Simulation summary

Task: estimate the r2SCAN+rVV10 result for a film of rhombohedral KNdS₂(101̄4) on trigonal tellurium(101̄0).
Answer: work of separation per unit area 0.369 J m⁻², shortest nearest-neighbour distance across the interface 3.09 Å and dipole potential step across the interface -0.620 eV

Q: What does r2SCAN+rVV10 give for monolayer α-In2Se3 (tetrahedral In down) on Ti(0001) (remark: the sheet didn't stay whole)?
A: The work of adhesion W_adh for rigid separation is 6.19 J m⁻², the interface distance d is 1.88 Å, the contact work function is 4.58 eV and the vacuum level (VL) shift due to the added sheet is 0.730 eV.

Q: What does DFT (r2SCAN) give for Ni2Si on AlP(001)?
A: The interfacial energy is 1.48 J m⁻².

Task: estimate the dielectric-dependent PBE0 result for a film of Hf₀.₆Ti₀.₄O₂ on 4H-SiC (remark: a learned potential made the glass).
Answer: computed insulator band gap 5.33 eV

Task: estimate the r2SCAN+rVV10 result for P63mc GaN(0001)A on P-6m2 GaSe(0001).
Answer: work of separation per unit area 0.424 J m⁻², shortest nearest-neighbour distance across the interface 1.83 Å and dipole potential step across the interface -0.256 eV

Q: What does r2SCAN+rVV10 give for a film of cubic calcium telluride (100) on cubic cadmium telluride (110)?
A: The work of separation per unit area is 0.439 J m⁻², the shortest nearest-neighbour distance across the interface is 3.00 Å and the dipole potential step across the interface is -0.839 eV.

Task: estimate the DFT (r2SCAN) result for hexagonal Ti₄GeN₃ (101̄2) (space group P6₃/mmc).
Answer: specific surface energy 1.91 J m⁻²

Task: estimate the DFT (r2SCAN) result for the V₃Ge–SiGe(110) interface.
Answer: interfacial energy 0.784 J m⁻²

Task: estimate the r2SCAN+rVV10 with HSE06 band edges result for a vertical bismuth selenide/zirconium nitride chloride heterostructure of monolayers (remark: this method failed a lab check: barrier for holes).
Answer: valence band lineup (ZrNCl measured from Bi₂Se₃) -1.07 eV

Q: What does r2SCAN+rVV10 with HSE06 band edges give for the β-Ta₂N(0001)/trigonal Rb₂PtC₂(112̄0) interface (remark: this method failed a lab check: a barrier's change between two metals on one substrate)?
A: The n-type Schottky barrier height is 0.633 eV and the p-type Schottky barrier height is 0.855 eV.

Task: estimate the r2SCAN+rVV10 result for a film of zinc-blende beryllium telluride (110) on tetragonal germanium dioxide (110).
Answer: work of separation per unit area 0.570 J m⁻², shortest nearest-neighbour distance across the interface 1.56 Å and dipole potential step across the interface -0.407 eV

Q: What does r2SCAN+rVV10 give for ruthenium(0001) on a BaO-ended barium zirconate (001) (cubic perovskite type) substrate (remark: this method failed a lab check: a work of adhesion's change between two substrates)?
A: The interface separation energy is 0.820 J m⁻², the work of adhesion (limited to the metal's work of cohesion) is 0.821 J m⁻² and the wetting angle θ is 138 degrees.